Within r²SCAN, a (100)-oriented surface of β-bismuth tetratitanate is found to have a surface energy σ of 0.8 J/m².

Within r²SCAN, a (021)-oriented surface of monoclinic Cu₂Se₃Si (space group Cc) (remark: may be polar) is found to have a surface energy σ of 0.4 J/m².

A (104)-oriented surface of tetragonal BeNi₄Zn₃ (space group P4/mmm) (no spin) was studied in r²SCAN, where its surface energy σ equals 1.9 J/m².

A (001)-oriented surface of orthorhombic NbNi₆W (space group Pmm2) (no spin) was studied in r²SCAN, where its surface energy σ equals 2.5 J/m².